First-principles data

Crystal  Symmetry  Theory  Result
W₆PCl₁₇  C2, No. 5  r2SCAN+U+rVV10 and PBEsol+U  elastic constant (C46) 1.9 GPa
GaZrSbO₆  P4₂nm, No. 102  r2SCAN meta-GGA  elastic constant (C11) 270 GPa; elastic constant (C12) 174 GPa; elastic constant (C13) 152 GPa; elastic constant (C33) 430 GPa; elastic constant (C44) 99.6 GPa; elastic constant (C66) 196 GPa
ordered Mg₀.₅Zn₀.₅S  Cm, No. 8  r2SCAN meta-GGA  elastic constant (C11) 108 GPa; elastic constant (C12) 45.0 GPa; elastic constant (C13) 51.3 GPa; elastic constant (C22) 106 GPa; elastic constant (C23) 51.4 GPa; elastic constant (C33) 103 GPa
CrV₂MoO₆  R3, No. 146  r2SCAN+U and HSE06  elastic constant (C11) 327 GPa; elastic constant (C12) 152 GPa; elastic constant (C13) 172 GPa; elastic constant (C33) 325 GPa; elastic constant (C44) 97.9 GPa; elastic constant (C14) -16.5 GPa
CuGaI₄  I4̄, No. 82  r2SCAN+rVV10 and r2SCAN  elastic constant (C16) -0.2 GPa
Ag₂ZnSiTe₄  I4̄2m, No. 121  r2SCAN+rVV10 and r2SCAN  elastic constant (C11) 61.8 GPa; elastic constant (C12) 43.2 GPa; elastic constant (C13) 43.7 GPa; elastic constant (C33) 69.2 GPa; elastic constant (C44) 20.0 GPa; elastic constant (C66) 23.5 GPa
BaZn₂Ti₂O₇  Imm2, No. 44  r2SCAN meta-GGA  elastic constant (C11) 208 GPa; elastic constant (C12) 161 GPa; elastic constant (C13) 80.2 GPa; elastic constant (C22) 177 GPa; elastic constant (C23) 98.1 GPa; elastic constant (C33) 90.9 GPa
SrCaMo₂O₈  I4̄m2, No. 119  r2SCAN meta-GGA  elastic constant (C11) 138 GPa; elastic constant (C12) 27.6 GPa; elastic constant (C13) 41.7 GPa; elastic constant (C33) 155 GPa; elastic constant (C44) 24.8 GPa; elastic constant (C66) 6.9 GPa